When the band of the antisymmetric deformation of CH3 bonded to N (mixed with the antisymmetric deformation of CH3 bonded to C; 6 modes per cell) at the reacting site after the step N-H* + Hf(NEtMe)4 → N-Hf(NEtMe)3* + HNEtMe on (101) surface of α-cristobalite SiO2 with 4.9 NH2 groups per nm² (simulation cell of 1.6 nm²) is calculated with r2SCAN+rVV10 (remark: one of several forms of this termination; the product may have lower forms), the share of the named motion in the band is 69 %.

We ran r2SCAN+rVV10 on the band of the twist of SiH2 bonded to C and Si (one mode per cell) at the reacting site after the step Si2H6(g) → Si2H5* + H* (at the two atoms of one dimer (bare Si and bare C)) on adsorbate-free Si(001)-(2x1) (simulation cell of 2.4 nm²) (remark: the product may have lower forms) and found that its share of the named motion in the band is 60 %.

When the band of the rock of CH3 bonded to C (mixed with the twist of CH2 bonded to C and Zn; the higher in wavenumber of 2 such; one mode per cell) at the reacting site after the step O-H* + ZnEt2 → O-ZnEt* + C2H6 on hydroxylated (-111) surface of monoclinic HfO2 with 2.3 terminal OH/nm² and 2.3 bridging OH/nm² (simulation cell of 1.3 nm²) is calculated with r2SCAN+rVV10 (remark: the product may have lower forms), the share of the named motion in the band is 45 %.

When the band of the skeletal bend at C bonded to three C and Hf (mixed with the skeletal bend at CH bonded to two C and Hf; one mode per cell) at the reacting site after the step O-H* + Hf(MeCp)2Me(OMe) → O-Hf(MeCp)2(OMe)* + CH4 on hydroxylated α-Al2O3(0001), with 15.3 bridging OH per nm² (1.4 nm² cell) is calculated with r2SCAN+rVV10 (remark: the product may have lower forms), the share of the named motion in the band is 53 %.

We ran r2SCAN+rVV10 on the band of the rock of NH2 bonded to Ga (mixed with the wag of NH2 bonded to Ga; the 3rd highest in wavenumber of 3 such; 2 modes per cell) on GaN(0001) with NH2 and NH3 coadsorbed in a 3:1 ratio and occupying all top-layer Ga sites (simulation cell of 1.0 nm²) (remark: the slab has an unscreened polarization field) and found that its share of the named motion in the band is 66 %.

We ran r2SCAN+rVV10 on the band of the twist of CH2 bonded to C and N (mixed with the wag of CH2 bonded to C and N; the higher in wavenumber of 2 such; one mode per cell) at the reacting site after the step O-H* + Hf(NEtMe)4 → O-Hf(NEtMe)3* + HNEtMe on Ge(100)-(2×1), with one OH and one H on each dimer, and every OH on the same side of the row (1.3 nm² cell) (remark: the product may have lower forms) and found that its share of the named motion in the band is 47 %.

We ran r2SCAN+rVV10 on the band of the rock of NH2 bonded to Al (3 modes per cell) at the reacting site after the step N-H* + MoO2Cl2 → N-MoO2Cl* + HCl on AlN(10-10), with one NH2 on each top Al and one H on each top N (0.9 nm² cell) (remark: the product may have lower forms; less sure, as it couples to atoms that were held) and found that its share of the named motion in the band is 76 %.

We ran r2SCAN+rVV10 on the band of the bend of AsH bonded to three Al (the lower in wavenumber of 2 such; one mode per cell) at the reacting site after the step AsH2C(CH3)3(g) → AsHC(CH3)3* + H* (at two bonded surface atoms (bare Al and bare As)) on clean AlAs(110) (simulation cell of 1.4 nm²) (remark: the product may have lower forms) and found that its share of the named motion in the band is 79 %.